Computed values

| Compound | Symmetry | Case | Method | Remark | Closest gold–beryllium distance, charge state -1 [Å] |
|---|---|---|---|---|---|
| wurtzite BeO | P63mc | interstitial Au | DFT (r2SCAN) | the guest may have taken a host atom's site | 2.05 |